tetragonal YbCuSb2 (P4/nmm, tetragonal)
functional: r²SCAN
volume per atom: 22.8 Å3/atom